Calculated properties

SnFeMn₂ (#63) was studied in PBEsol+DMFT, where its largest screened d-shell local moment in the paramagnetic phase equals 2.251 Bohr magnetons and its largest unscreened (instantaneous) d-shell local moment equals 2.807 Bohr magnetons. Within PBEsol+DMFT, an iridium-for-cobalt substitution in Co₃Rh (#194) (1 in 18) is found to have a largest screened d-shell local moment in the paramagnetic phase of 0.802 Bohr magnetons and a largest unscreened (instantaneous) d-shell local moment of 1.650 Bohr magnetons. A neutral Co-on-Ti antisite (site 1 of 3) in Ti5Co6Ni (C2/m) (24-atom cell) was studied in PBEsol+DMFT, where its largest screened d-shell local moment in the paramagnetic phase equals 1.181 Bohr magnetons and its largest unscreened (instantaneous) d-shell local moment equals 1.673 Bohr magnetons. MoZr₂Si₆ (#21) was studied in PBEsol+DMFT, where its largest screened d-shell local moment in the paramagnetic phase equals 0.000 Bohr magnetons, its largest unscreened (instantaneous) d-shell local moment equals 1.728 Bohr magnetons and its QP mass enhancement equals 1.028. A zinc-for-cobalt substitution (11-fold site) in Co₅MnGe₃ (#193) (1 in 20) was studied in PBEsol+DMFT (remark: not the ground state), where its largest screened d-shell local moment in the paramagnetic phase equals 3.128 Bohr magnetons and its largest unscreened (instantaneous) d-shell local moment equals 3.366 Bohr magnetons. Within PBEsol+DMFT, HfMnPd14 (P4/mmm) (remark: doubtful: differences from other cells or methods may come from unequal k-meshes, smearings or other settings) is found to have a largest screened d-shell local moment in the paramagnetic phase of 3.934 Bohr magnetons and a largest unscreened (instantaneous) d-shell local moment of 4.018 Bohr magnetons. Within PBEsol+DMFT, an ultrathin sheet of NbTiSe (#129) (1 layer) is found to have a largest screened d-shell local moment in the paramagnetic phase of 0.083 Bohr magnetons, a largest unscreened (instantaneous) d-shell local moment of 1.737 Bohr magnetons and a QP mass enhancement of 1.145. A neutral C interstitial in LaCoBC (P4/nmm) (32-atom cell) was studied in PBEsol+DMFT, where its largest screened d-shell local moment in the paramagnetic phase equals 0.488 Bohr magnetons and its largest unscreened (instantaneous) d-shell local moment equals 1.498 Bohr magnetons. Within PBEsol+DMFT, a ruthenium-for-iridium substitution in Ga₂IrCr (#225) (1 in 8) is found to have a largest screened d-shell local moment in the paramagnetic phase of 3.104 Bohr magnetons and a largest unscreened (instantaneous) d-shell local moment of 3.413 Bohr magnetons. NiCo₃Fe₄ (#47) was studied in PBEsol+DMFT, where its largest screened d-shell local moment in the paramagnetic phase equals 2.428 Bohr magnetons and its largest unscreened (instantaneous) d-shell local moment equals 2.684 Bohr magnetons. Within PBEsol+DMFT, RhMg₂Sr (#160) is found to have a largest screened d-shell local moment in the paramagnetic phase of 0.019 Bohr magnetons, a largest unscreened (instantaneous) d-shell local moment of 0.848 Bohr magnetons and a QP mass enhancement of 1.021. a (100)-oriented PdV₂ surface (#129) (7.4 Å film) was studied in PBEsol+DMFT, where its largest screened d-shell local moment in the paramagnetic phase equals 1.937 Bohr magnetons and its largest unscreened (instantaneous) d-shell local moment equals 2.636 Bohr magnetons. AuCuBa₂O₄ (#123) was studied in PBEsol+DMFT (remark: doubtful: the cells may be in different spin or electronic states, so their differences needn't come from the stated change), where its largest screened d-shell local moment in the paramagnetic phase equals 0.010 Bohr magnetons and its largest unscreened (instantaneous) d-shell local moment equals 0.471 Bohr magnetons. Co₄NbZr (#216) was studied in PBEsol+DMFT, where its largest screened d-shell local moment in the paramagnetic phase equals 0.281 Bohr magnetons and its largest unscreened (instantaneous) d-shell local moment equals 1.779 Bohr magnetons. Zr3NiO (Cmcm) was studied in PBEsol+DMFT, where its largest screened d-shell local moment in the paramagnetic phase equals 0.035 Bohr magnetons and its largest unscreened (instantaneous) d-shell local moment equals 1.059 Bohr magnetons. AuPd₈Fe₂ (#12) was studied in PBEsol+DMFT, where its largest screened d-shell local moment in the paramagnetic phase equals 3.057 Bohr magnetons and its largest unscreened (instantaneous) d-shell local moment equals 3.158 Bohr magnetons.